Calculated properties

WC predicts that TaNb₂MoW₂ [C2/m, no. 12] (remark: doubtful: it includes the strain energy of another functional's geometry) has a mixing enthalpy with respect to P2/m TaNb₂Mo₃ and P2/m TaNb₂W₃ of -1.430 meV atom⁻¹.